Simulation summary

With PBEsol, we obtain for ordered IrAl0.75Ga0.25 (Im-3m, no. 229) (remark: doubtful) a density of states within about 0.4 eV of the Fermi level of 0.287 states/eV per atom.
Calculations on a neutral Al vacancy in YAl2 (Fd-3m) (48-atom cell) with r2SCAN+D3(BJ)-ATM (remark: doubtful: the average over energy may be far from the value at the Fermi level itself, and can even change the other way) yield a density of states within about 0.4 eV of the Fermi level of 0.501 states/eV per atom.
Calculations on a neutral C-on-Si antisite (site 5 of 5) in Si5C3Ge2 (R3m) (30-atom cell) with GFN1-xTB (tight binding) yield a density of states within about 0.4 eV of the Fermi level of 0.201 states/eV per atom.
With PBEsol, we obtain for PtNi3Al4 (R3, no. 146) a density of states within about 0.4 eV of the Fermi level of 0.262 states/eV per atom.
With WC, we obtain for Pt substituting for Ru (site 3 of 5) in ReRu (P3m1) (20% Pt) a density of states within about 0.4 eV of the Fermi level of 0.803 states/eV per atom.
Calculations on the neutral Ag_Li defect in LiAg2Ga (Fm-3m, no. 225) (supercell size: 32 atoms) with PBEsol yield a density of states within about 0.4 eV of the Fermi level of 0.290 states/eV per atom.
Calculations on the neutral Sb_Ga defect (7-fold site) in AuGa8Sb (C2, no. 5) (supercell size: 30 atoms) with PBE yield a density of states within about 0.4 eV of the Fermi level of 0.402 states/eV per atom.
Calculations on the neutral Al_Sb defect (site 3 of 3) in Ga4AlAs2Sb3 (R3m, no. 160) (supercell size: 30 atoms) with PBE yield a density of states within about 0.4 eV of the Fermi level of 0.186 states/eV per atom.